DFT results

crystal, symmetry, system, method, remark, result
CoPdPt2N, P4/mmm, -, DFT-r2SCAN, doubtful; without LO-TO splitting, highest phonon wavenumber at q = 0 (without LO–TO splitting) 628 cm^-1
PtPdTa10, C2/m, -, DFT-HSE06, -, formation energy from the elements -0.20 eV atom⁻¹
Co5Mg, P-62m, using the MgRh5 cell parameters, DFT-PBEsol, "doubtful: a control may not isolate what it is meant to, or may not be quite as described", magnetization M 1.40 Bohr magnetons per atom
Ga5IrZr3, P-62m, -, DFT (LDA), -, average volume per atom 16.6 Å3/atom
Ag4HfY, Cmmm, -, DFT-PBEsol, -, formation energy from the elements -0.19 eV atom⁻¹
SnCd4GeO8, C2/m, -, HSE12, -, calculated minimum direct energy gap 2.379 eV; VRH shear modulus G 49.62 GPa; Hill Young's modulus E_H 133.5 GPa; Voigt-Reuss-Hill Poisson ratio ν_VRH 0.345; longitudinal wave speed c_L in a polycrystal 5.509 km s⁻¹; transverse sound velocity v_t of the polycrystalline aggregate 2.680 km s⁻¹
MnPtNi2, P4/mmm, -, SOGGA, -, density of electronic states g(E) within roughly 0.2 eV on either side of the Fermi level 1.056 states/eV per atom; average Fermi velocity 2.704 10⁵ m/s; spin polarization ratio near the Fermi energy 17.99 %; largest single-site spin moment (m_max) 3.253 Bohr magnetons
alpha-perfluoromethane, -, at p = 1 GPa, DD-r2SCANH, -, calculated minimum direct energy gap 17.34 eV
CuZnLaCa, P3m1, -, DFT-PBEsol, doubtful, average Fermi velocity 2.400 10⁵ m/s; ab-plane unscreened plasma frequency 2.081 eV
Zn2SnTe4, I-4, -, SevenNet-l3i5+D3(BJ) (machine-learned potential), -, incompressibility 38 GPa
Ga7NAs6, I-4m2, -, DFT-r2SCAN, -, average volume per atom 20.8 Å3/atom
rock-salt InSe, Fm-3m, +1.5% biaxial strain in the (001) plane, vdW-DF3-opt2, "doubtful: the k-mesh, or the interpolation on it, may be too coarse", average volume per atom 25.5 Å3/atom